DFT results

ZrTi<sub>3</sub>N (Pm-3m)
functional: r2SCAN
root-mean-square displacement of Zr along one axis at 0 K: 0.036 Å
root-mean-square displacement of Ti along one axis at 0 K: 0.044 Å
root-mean-square displacement of N along one axis at 0 K: 0.053 Å

Ba<sub>2</sub>NiWO<sub>6</sub> (barium nickel tungstate) (Fm-3m)
functional: r2SCAN+U
root-mean-square displacement of Ba along one axis at 0 K: 0.034 Å
root-mean-square displacement of Ni along one axis at 0 K: 0.040 Å
root-mean-square displacement of W along one axis at 0 K: 0.026 Å
root-mean-square displacement of O along one axis at 0 K: 0.056 Å

Er<sub>3</sub>Ag<sub>3</sub>Ga<sub>8</sub> (Immm)
functional: r2SCAN
root-mean-square displacement of Er along one axis at 0 K: 0.035 Å
root-mean-square displacement of Ag along one axis at 0 K: 0.042 Å
root-mean-square displacement of Ga along one axis at 0 K: 0.044 Å

Ba2CoNbO6 (I4/mmm)
functional: r2SCAN+U
root-mean-square displacement of Ba along one axis at 0 K: 0.034 Å
root-mean-square displacement of Co along one axis at 0 K: 0.040 Å
root-mean-square displacement of Nb along one axis at 0 K: 0.032 Å
root-mean-square displacement of O along one axis at 0 K: 0.058 Å

Zn2GeF8 (C2/m)
functional: r2SCAN
root-mean-square displacement of Zn along one axis at 0 K: 0.044 Å
root-mean-square displacement of Ge along one axis at 0 K: 0.036 Å
root-mean-square displacement of F along one axis at 0 K: 0.062 Å

GdBiO<sub>4</sub> (P2<sub>1</sub>/c)
functional: r2SCAN
root-mean-square displacement of Gd along one axis at 0 K: 0.032 Å
root-mean-square displacement of Bi along one axis at 0 K: 0.026 Å
root-mean-square displacement of O along one axis at 0 K: 0.058 Å

UCa2Tl3Se6 (C2/m)
functional: r2SCAN+rVV10
root-mean-square displacement of Tl along one axis at 0 K: 0.045 Å
root-mean-square displacement of Ca along one axis at 0 K: 0.053 Å
root-mean-square displacement of U along one axis at 0 K: 0.030 Å
root-mean-square displacement of Se along one axis at 0 K: 0.045 Å

ZrNBr (R-3m)
functional: r2SCAN+rVV10
root-mean-square displacement of Zr along one axis at 0 K: 0.033 Å
root-mean-square displacement of N along one axis at 0 K: 0.051 Å
root-mean-square displacement of Br along one axis at 0 K: 0.042 Å

Na2HPO3 (P21/c)
functional: r2SCAN
root-mean-square displacement of Na along one axis at 0 K: 0.068 Å
root-mean-square displacement of H along one axis at 0 K: 0.132 Å
root-mean-square displacement of P along one axis at 0 K: 0.048 Å
root-mean-square displacement of O along one axis at 0 K: 0.067 Å

EuMoO<sub>4</sub>F (P2<sub>1</sub>/c)
functional: r2SCAN
root-mean-square displacement of Eu along one axis at 0 K: 0.033 Å
root-mean-square displacement of Mo along one axis at 0 K: 0.035 Å
root-mean-square displacement of O along one axis at 0 K: 0.063 Å
root-mean-square displacement of F along one axis at 0 K: 0.065 Å

Sr<sub>6</sub>Mg<sub>23</sub> (Fm-3m)
functional: r2SCAN
root-mean-square displacement of Sr along one axis at 0 K: 0.050 Å
root-mean-square displacement of Mg along one axis at 0 K: 0.067 Å

Mn(N<sub>2</sub>H<sub>5</sub>)<sub>2</sub>(SO<sub>4</sub>)<sub>2</sub> (manganese hydrazinium sulfate) (P-1)
functional: r2SCAN+U+rVV10
root-mean-square displacement of Mn along one axis at 0 K: 0.049 Å
root-mean-square displacement of N along one axis at 0 K: 0.066 Å
root-mean-square displacement of H along one axis at 0 K: 0.136 Å
root-mean-square displacement of S along one axis at 0 K: 0.046 Å
root-mean-square displacement of O along one axis at 0 K: 0.067 Å